Computed values

CdZn₅TeS₂Se₃ (space group Cm) was studied in GGA-PBE, where its hole effective mass (harmonic mean over directions) equals 0.288 m0.

A 2D form of PtS₂ (space group P-3m1) (1L) was studied in PBE+D3(BJ) (remark: doubtful), where its hole effective mass (harmonic mean over directions) equals 0.755 m0.

HfGeSi4N8 (space group R3m) was studied in DFT-LDA, where its hole effective mass (harmonic mean over directions) equals 0.702 m0, its Hill shear modulus equals 181.3 GPa, its VRH-averaged elastic modulus E equals 443.4 GPa, its second-order elastic constant C11 equals 538.7 GPa, its second-order elastic constant C12 equals 145.8 GPa and its second-order elastic constant C13 equals 125.8 GPa.

ordered K₀.₅Na₀.₅GaTe₂ (space group I422) was studied in GGA-PBEsol, where its hole effective mass (harmonic mean over directions) equals 0.501 m0, its Hill shear modulus equals 12.87 GPa, its VRH-averaged elastic modulus E equals 32.51 GPa, its second-order elastic constant C11 equals 34.60 GPa, its second-order elastic constant C12 equals 18.29 GPa and its second-order elastic constant C13 equals 9.38 GPa.

A sheet of rucklidgeite (PbBi2Te4) (space group R-3m) (2 layers) was studied in optB88-vdW, where its hole effective mass (harmonic mean over directions) equals 0.652 m0.

Within LAK, HfSiO4 (space group I41md) is found to have a hole effective mass (harmonic mean over directions) of 1.749 m0.

Within r²SCAN, Ba₂SrTi₃O₉ (space group Cmmm) (remark: doubtful) is found to have a hole effective mass (harmonic mean over directions) of 1.181 m0.

ordered Cd₀.₅Zn₀.₅ClBr (space group Cm) was studied in r2SCAN+D3(BJ), where its hole effective mass (harmonic mean over directions) equals 1.112 m0.